PaRb3O4 (space group P2/c)
functional: r2SCAN
electron density-of-states effective mass: 11 m₀
N_C (300 K): 9.6e+20 per cm³
energy difference between the first and second conduction bands: 0.01 eV
hole effective mass: 3.2 m₀
valence-band density-of-states effective mass: 4.7 m₀
VB effective density of states at 300 K: 2.5e+20 per cm³